Simulation summary

[MACE-MPA-0 (machine-learned potential)] Ga2CO [P3m1], point defect Vac_O⁰, 36-atom supercell, elemental reference states: defect formation energy = 3.60 eV
[MACE-MPA-0 (machine-learned potential)] YAl2N3 [Cmc2_1], (110)-oriented surface, thickness t = 5.0 Å: surface energy = 1.33 J/m2